* Au2Al (Fm-3m): r2SCAN unit-cell edge length a 6.041 Å, theoretical density 12.68 g cm⁻³, average nearest-neighbour interatomic distance 2.616 Å, separation of the closest pair of atoms 2.616 Å
* ZrSiO4 (I41/amd), scandium substituting for zirconium, 12.5% Sc doping: r2SCAN unit-cell edge length a 6.623 Å, cell parameter along the c axis 5.993 Å, mean dopant–neighbour distance over the 8 closest atoms 2.230 Å, change in average atomic volume 0.038 %
* MoIr7 (Fm-3m): PBEsol unit-cell edge length a 7.676 Å
* Cu2ZnSiSSe3 (Cm): r2SCAN unit-cell edge length a 7.670 Å, lattice constant b 7.733 Å, cell parameter along the c axis 6.655 Å
* HfRh4Zn2Al (P4/mmm), In substituting for Al, 1 in 4: r2SCAN unit-cell edge length a 4.317 Å, cell parameter along the c axis 6.163 Å, mean dopant–neighbour distance over the 8 closest atoms 2.673 Å, change in average atomic volume 1.475 %
* Sn3Au2 (R-3c): r2SCAN unit-cell edge length a 7.300 Å, cell parameter along the c axis 16.25 Å, theoretical density 9.965 g cm⁻³, average nearest-neighbour interatomic distance 2.715 Å, separation of the closest pair of atoms 2.715 Å
* orthorhombic BeSiN2, lead substituting for silicon, 1-in-16 replacement: HSE06 unit-cell edge length a 5.001 Å, lattice constant b 5.770 Å, cell parameter along the c axis 4.695 Å, mean dopant–neighbour distance over the 4 closest atoms 2.054 Å, change in average atomic volume 2.252 %
* Pd4Ca2Ge3Si (P-4m2): r2SCAN unit-cell edge length a 4.230 Å, cell parameter along the c axis 10.29 Å